r²SCAN+U predicts that KMnF₄ [Cmc2₁, #36] (element: K) has a mean binding energy of potassium in the compound of 5.51 eV per atom, an average voltage for complete potassium deintercalation of 5.51 V, a volume change upon potassium uptake relative to the potassium-free structure of 32.0 %, a decomposition energy after full potassium extraction (negative if stable) of 7 meV per atom and a mean K extraction potential from full to zero K content of 5.51 V.